* bare W(110), reaction Zr(NMe2)4 → C8H23N4Zr* + H* (by C-H scission; Zr(NMe2)4 = tetrakis(dimethylamido)zirconium) at a full inhibitor layer of (dimethylamino)trimethylsilane (bound by SiMe3(NMe2) → SiC5H14N* + ½ H2; 2.0 per nm²), 1.48 nm² cell, gas at 10 Pa: transition-state theory on optB88-vdW//r²SCAN+rVV10 (remark: not checked against measurements; a product has no bond to the surface, and might desorb; an unconfirmed saddle; assumes that the H is carried off; the inhibitors move aside, over an unknown barrier; with estimated vibrations) log10 of the net rate per site in s⁻¹, ignoring competing reactions (150 °C) -6.7, log10 of the net rate per site in s⁻¹, ignoring competing reactions (250 °C) -6.9, log10 of the net rate per site in s⁻¹, ignoring competing reactions (350 °C) -6.9